With TASK, we obtain for interstitial H near the interface of Si2N2O on Si(001) (8.4 Å into the Si from interface 1, bonded to 2 Si at charge +1, bonded to 1 Si at charge -1) (remark: one site in one model; shallow levels aren't counted) a stable charge with the Fermi level at the VBM of Si of 1 e and a stable charge with the Fermi level at the CBM of Si of -1 e.

With TASK, we obtain for an O vacancy with added H near the interface of Si4O5N2 on Si(001) (1.5 Å into the amorphous Si4O5N2 from interface 1) (remark: one site in one model; shallow levels aren't counted; the passivant doesn't stay bonded at the defect) a stable charge with the Fermi level at the VBM of Si of 1 e and a stable charge with the Fermi level at the CBM of Si of -1 e.

With DFT (r2SCAN), we obtain for an O vacancy with added N near the interface of SiO2 on Si(001) (model 3) (1.8 Å into the amorphous SiO2 from interface 1) (remark: one site in one model; shallow levels aren't counted; includes a wider rearrangement of the stack; the defect moves or rebonds away from this site; its depth differs with its charge) a stable charge with the Fermi level at the VBM of Si of 1 e and a stable charge with the Fermi level at the CBM of Si of 0.00 e.

With HISS, we obtain for an O vacancy near the interface of HfO2/SiO2 on Si(001) (4.6 Å into the amorphous HfO2 from interface 3, the second interface of SiO2 with HfO2, at a site bonded to 3 Hf) (remark: one site in one model; shallow levels aren't counted; includes a wider rearrangement of the stack; a lower structure may be missing) a stable charge with the Fermi level at the VBM of Si of 2 e and a stable charge with the Fermi level at the CBM of Si of 0.00 e.

With DFT (r2SCAN), we obtain for a Si vacancy near the interface of ZrO2/SiO2 on Si(001) (7.2 Å into the Si from interface 1, the upper (001) face of Si against SiO2, at a site bonded to 4 Si) (remark: one site in one model; shallow levels aren't counted; a nearby site is lower; a lower state of another sort isn't counted; the defect moves or rebonds away from this site) a stable charge with the Fermi level at the VBM of Si of 1 e and a stable charge with the Fermi level at the CBM of Si of -2 e.

With TASK, we obtain for a V_O carrying 2 extra H atoms near the HfO2/Si(001) heterointerface (located 1.1 Å into the amorphous HfO2 film from interface 1, the upper (001) silicon surface) (remark: one site in one model; shallow levels aren't counted) a stable charge with the Fermi level at the VBM of Si of 2 e and a stable charge with the Fermi level at the CBM of Si of 0.00 e.